DFT-PBE gives Ba2HFCl2 in P-4m2, no. 115 a formation energy referenced to the P4/nmm phases of BaFCl and BaHCl of 0.586 meV per atom.